Computed values

## monoclinic Sr2HfBiO6 (C2/m, #12)
DFT (r2SCAN) results
mean distance from Sr to its 5 nearest neighbours: 2.586 Å

## monoclinic Sr2MnBiO6 (C2/m, #12)
DFT (r2SCAN) results
mean distance from Sr to its 5 nearest neighbours: 2.606 Å